Simulation summary

formula; space group; case; method; remark; formation energy E_f [eV]
ordered In₀.₄Ga₀.₆P₀.₂As₀.₈; Cm; neutral vacancy on the Ga sublattice (site 1 of 3), supercell size: 30 atoms, reference: pure elements; PBE; doubtful: it includes the strain energy of another functional's geometry; 2.85
Mg (elemental magnesium); Fm-3m; neutral N interstitial defect, supercell size: 27 atoms, reference: pure elements; r2SCAN+D3(BJ); doubtful: it includes the strain energy of another functional's geometry; -1.64
ordered Sn₀.₁Si₀.₄Ge₀.₅; Cm; neutral vacancy on the Si sublattice (site 3 of 4), supercell size: 30 atoms, reference: pure elements; PBEsol; -; 2.47
cubic double perovskite Ba₂NaOsO₆; -; neutral vacancy on the O sublattice, supercell size: 30 atoms, reference: pure elements; WC; doubtful: it includes the strain energy of another functional's geometry; 3.32
epsilon-dititanium nitride; P4₂/mnm; neutral H interstitial defect, 24-atom host supercell, Ti-rich regime; PBE; -; -0.49
W₂MoSi₆ (tungsten molybdenum silicide); Fmmm; neutral vacancy on the W sublattice, supercell size: 27 atoms, reference: pure elements; PBEsol; -; 3.47
Hf4ZrC5; C2/m; neutral Hf vacancy (site 2 of 2), 30-atom cell, from the pure elements; PET-OMat-S (machine-learned potential); -; 9.04
R8 elemental silicon; -; neutral monovacancy (site 2 of 2), supercell size: 32 atoms, reference: pure elements; PBEsol; doubtful: it includes the strain energy of another functional's geometry; 2.74